{"compound": "rhombohedral Cu₇Nb₆", "space_group": "R3̄m, rhombohedral", "system": "lattice fixed to that of Nb₆Pt₇", "method": "PBEsol", "net magnetic moment μ [μB per atom]": 0.08}